{"compound": "a Si dangling bond (backed by two N and one O) with added S near the interface of Si4O5N2 on Si(001)", "system": "4.1 Å into the amorphous Si4O5N2 from interface 1", "method": "HISS", "remark": "one site in one model; the site was built around H, so may be tight; a lower structure may be missing; the passivant also bonds to other atoms; not checked against measurements", "passivation reaction energy (negative if exothermic) exchanging atoms with orthorhombic S8 (Fermi level at mid-gap of Si) [eV]": 0.39, "passivation reaction energy (negative if exothermic) from H2S, releasing H2 (Fermi level at mid-gap of Si) [eV]": 0.88}